bare Ru(0001) surface relative to amorphous SiO2 with 4.1 OH nm⁻², initial uptake of (1,3-cyclohexadiene)(p-cymene)ruthenium after the inhibitor aniline (100 Pa; a layer with a one-molecule gap in each cell wherever it stays), precursor pressure of 10 Pa by transition-state theory on rev-vdW-DF2//r²SCAN+rVV10 (no better than guessing on published processes) (remark: this method missed its lab check on sticking probabilities; first steps on ideal surfaces, not a film's selectivity; one patch of a glass that a learned potential made; the limits are for a further step that takes 1 s or no time; the slab has a lower form; this approach missed its lab check on selectivity; uptake on Ru(0001) may be too high; uptake on SiO2 may be too low) => lower limit of log_10[R_uptake(Ru(0001))/R_uptake(SiO2)] at 150 °C 3.1, lower limit of log_10[R_uptake(Ru(0001))/R_uptake(SiO2)] at 250 °C 3.9, lower limit of log_10[R_uptake(Ru(0001))/R_uptake(SiO2)] at 350 °C 4.4, upper limit of log10 of the uptake rate on Ru(0001) over that on SiO2 at 150 °C 9.8, upper limit of log10 of the uptake rate on Ru(0001) over that on SiO2 at 250 °C 11.8, upper limit of log10 of the uptake rate on Ru(0001) over that on SiO2 at 350 °C 12.4